Simulation summary

Co1 Mg2 [No. 70] was studied in DFT-r2SCAN, where its Co–Co nearest-neighbor distance equals 2.54 Å and its Mg–Co nearest-neighbor distance equals 2.63 Å.